Computed values

W3MoS3Te5 in P1, neutral Te vacancy (site 1 of 5), 24-atom cell by DFT-HSE06 -> calculated largest spacing between adjacent energy levels near the Fermi level 0.230 eV, calculated E_LUMO − E_HOMO 0.230 eV
BaLa2Mg3(101) in P4/mmm, #123, 11.4 Å film by DFT-r2SCAN -> work function 2.8 eV
AsMnO8Y2 in I-4m2, #119 by DFT-r2SCAN -> hole conductivity effective mass (directional harmonic mean) 3.801 m0, largest local magnetic moment (spin contribution) 1.534 Bohr magnetons
BaP2RhTi in I-4m2, #119 by DFT-HSE06 -> calculated VBM–CBM gap 0.0 eV
Ir3Rh(100) in I4/mmm, #139, 9.5 Å film by DFT-PBEsol -> mean density of states in a window of roughly ±0.2 eV centred on EF 1.150 states/eV per atom
Pb2CGe in R3m, (11-20) surface, 4.0 Å film by PET-MAD-S 1.6 (machine-learned potential) -> γ_surf 0.5 J/m2
Pb6SnSSe6 in Cm, neutral Se vacancy (site 2 of 6), 42-atom cell, from the pure elements by r2SCAN+rVV10 (remark: doubtful: it includes the strain energy of another functional's geometry) -> E_form 2.7 eV
Ti2IrRhNi2Al2 in P-4m2 by BEEF-vdW -> mean density of states in a window of roughly ±0.4 eV centred on EF 0.837 states/eV per atom